First-principles data

formula; system; method; remark; weakening of adsorption relative to the clean surface (positive if weaker) [eV]
MoO2(acac)2 adsorbed on Mo(321) precovered with 5.4 Si per nm²; 1.67 nm² cell, acac: acetylacetonate; optB88-vdW//rev-vdW-DF2; "the same calculation in rev-vdW-DF2 missed its lab check on clean surfaces; an adsorbed state may be short-lived; the clean surface was searched harder than the layer; it binds differently on the clean surface"; 2.87